* hexagonal Co₃Cu in P6̄m2: GGA-PBE V/N 11.1 Å3/atom